We ran DFT (r2SCAN) on largely disordered VY on amorphous Al2O3 with 4.5 O/nm² between them (remark: a learned potential made the glass) and found that its work function of the separated electrode is 3.007 eV. When the HfO₂/crystalline Ni₃Tc interface is calculated with DFT (r2SCAN) (remark: a learned potential made the glass), the work function of the separated electrode is 4.825 eV and the unrelaxed work of separation is 1.662 J/m^2. When largely disordered Y3Nb on amorphous ZrO2 is calculated with DFT (r2SCAN) (remark: a learned potential made the glass), the work function of the separated electrode is 2.962 eV and the unrelaxed work of separation is 4.734 J/m^2. When the Al₂O₃/crystalline Cr₃Hf interface is calculated with DFT (r2SCAN) (remark: a learned potential made the glass), the work function of the separated electrode is 3.683 eV and the unrelaxed work of separation is 3.690 J/m^2. We ran DFT (r2SCAN) on the Al₂O₃/HfSn interface (remark: a learned potential made the glass) and found that its work function of the separated electrode is 4.102 eV and its unrelaxed work of separation is 1.184 J/m^2. When the ZrO₂/TaSi₃ interface is calculated with DFT (r2SCAN) (remark: a learned potential made the glass), the work function of the separated electrode is 4.654 eV and the unrelaxed work of separation is 1.892 J/m^2. When the Al₂O₃/crystalline Zr₃Cd interface is calculated with DFT (r2SCAN) (remark: a learned potential made the glass), the work function of the separated electrode is 3.846 eV and the unrelaxed work of separation is 2.993 J/m^2. We ran DFT (r2SCAN) on crystalline Ti3Pt on amorphous Al2O3 with 2 O/nm² between them (remark: a learned potential made the glass) and found that its work function of the separated electrode is 3.962 eV and its unrelaxed work of separation is 3.662 J/m^2. We ran DFT (r2SCAN) on the HfO₂/largely disordered HfZn interface (remark: a learned potential made the glass) and found that its work function of the separated electrode is 3.616 eV and its unrelaxed work of separation is 3.575 J/m^2. When crystalline Ta3ZrN4 on amorphous HfO2 with 7 O/nm² between them is calculated with DFT (r2SCAN) (remark: a learned potential made the glass), the work function of the separated electrode is 5.147 eV. We ran DFT (r2SCAN) on the HfO₂/crystalline Re₃Ir interface (remark: a learned potential made the glass) and found that its work function of the separated electrode is 5.179 eV and its unrelaxed work of separation is 2.011 J/m^2. We ran DFT (r2SCAN) on the HfSiO₄/Ta₃Mo interface (remark: a learned potential made the glass) and found that its work function of the separated electrode is 3.912 eV and its unrelaxed work of separation is 2.152 J/m^2.